First-principles data

* Cs2SrH4 in I4/mmm: PET-MAD-S 1.6+D3(BJ) (machine-learned potential) E$_{form}$ -0.43 eV per atom
* SrPdSb in P-6m2: DFT (PBEsol) E$_{form}$ -0.90 eV per atom
* MgZnSe2 in R3m: GAM E$_{form}$ -0.67 eV per atom
* Sn$_{5}$GeSi$_{3}$C in Cm, no. 8: PET-MAD-S 1.6 (machine-learned potential) E$_{form}$ 0.33 eV per atom
* Rb$_{3}$AuC$_{4}$N$_{4}$ in R3c, no. 161: DFT (PBEsol) E$_{form}$ -0.13 eV per atom
* SrSn$_{2}$S$_{3}$ in I4/mmm, no. 139: HSE06 hybrid DFT E$_{form}$ -0.98 eV per atom
* YInGaAlP$_{4}$ in Pm, no. 6: HSE06 hybrid DFT (remark: doubtful: it includes the strain energy of another functional's geometry) E$_{form}$ -0.63 eV per atom
* HgPb2Sn3Te6 in C2/m: HSE06 hybrid DFT (remark: doubtful: it includes the strain energy of another functional's geometry) E$_{form}$ -0.29 eV per atom
* LiZrNO in Pmmn, no. 59: DFT (PBEsol) E$_{form}$ -2.18 eV per atom
* Mg$_{2}$Pd$_{2}$Al in Immm, no. 71: optB88-vdW (remark: doubtful: it includes the strain energy of another functional's geometry) E$_{form}$ -0.68 eV per atom
* Cd$_{5}$ZnTe$_{4}$Se$_{2}$ in Cm, no. 8: DFT-LDA (remark: doubtful: it includes the strain energy of another functional's geometry) E$_{form}$ -0.41 eV per atom
* TaAuZn$_{4}$ in P6/mmm, no. 191: HSE06 hybrid DFT (remark: doubtful: it includes the strain energy of another functional's geometry) E$_{form}$ -0.02 eV per atom
* Ge2SSeTe2 in P3m1: r²SCAN+rVV10 E$_{form}$ -0.03 eV per atom
* Mn$_{2}$Fe$_{2}$Ni in I4mm, no. 107: SevenNet-0 (machine-learned potential) E$_{form}$ -0.12 eV per atom
* Ca$_{4}$Zn$_{3}$HgAs$_{4}$ in P1, no. 1: DFT (PBEsol) E$_{form}$ -0.75 eV per atom
* Ga$_{2}$AlAsP$_{4}$ in Amm2, no. 38: SCAN (remark: doubtful: it includes the strain energy of another functional's geometry) E$_{form}$ -0.22 eV per atom
* D1a WNi$_{4}$: rMS-RPBEl E$_{form}$ -0.09 eV per atom
* SrZnAg in P-6m2, no. 187: r2SCAN meta-GGA E$_{form}$ -0.26 eV per atom
* NbNi$_{2}$Zn$_{3}$ in P4/mmm, no. 123: HSE06 hybrid DFT E$_{form}$ -0.18 eV per atom
* LiAuTe in F-43m, no. 216: HSE06 hybrid DFT E$_{form}$ -0.65 eV per atom
* AcBr2I in Cmcm: DFT (PBEsol) E$_{form}$ -2.11 eV per atom
* TaFeAuAl in F-43m, no. 216: PET-OMat-S (machine-learned potential) (remark: not the ground state) E$_{form}$ -0.09 eV per atom
* Nb4Al3 in P6/mmm: DFT (PBEsol) E$_{form}$ -0.27 eV per atom
* ReCoB$_{2}$ in Amm2, no. 38: TM E$_{form}$ -0.31 eV per atom
* CsH$_{2}$As in C2, no. 5: PET-MAD-S 1.6+D3(BJ) (machine-learned potential) E$_{form}$ -0.33 eV per atom
* Ag$_{2}$CdSnTe$_{4}$ in I-42m, no. 121: DFT-LDA E$_{form}$ -0.02 eV per atom
* LaAg$_{4}$In in Cmmm, no. 65: DFT (PBEsol) E$_{form}$ -0.25 eV per atom
* Ca$_{2}$PdZnP$_{2}$ in P-6m2, no. 187: DFT (PBEsol) E$_{form}$ -0.91 eV per atom
* Nb$_{4}$CN$_{3}$ in Pmm2, no. 25: r2SCAN meta-GGA E$_{form}$ -1.09 eV per atom
* Li$_{2}$HgBr$_{2}$I$_{2}$ in P1, no. 1: PET-OMat-S (machine-learned potential) E$_{form}$ -1.08 eV per atom
* ZnAsP in I2$_{1}$2$_{1}$2$_{1}$, no. 24: vdW-DF3-opt2 (remark: doubtful: it includes the strain energy of another functional's geometry) E$_{form}$ -0.11 eV per atom
* Heusler MgNi$_{2}$In in Fm-3m, no. 225: vdW-DF E$_{form}$ -0.13 eV per atom